Within r2SCAN, neutral V_Te (site 1 of 2) in a sheet of Al1 Cu1 Te2 (calculated in a cell of 36 atoms) is found to have a height between the outermost atoms of 3.478 Å, a mean outward shift of the defect site's first shell of neighbours of -0.199 Å and a largest shift of a host atom of 0.865 Å. Neutral V_Hf in a sheet of Hf1 S4 Zr1 (calculated in a cell of 24 atoms) was studied in r2SCAN, where its height between the outermost atoms equals 3.794 Å, its mean outward shift of the defect site's first shell of neighbours equals -0.286 Å and its largest shift of a host atom equals 0.763 Å.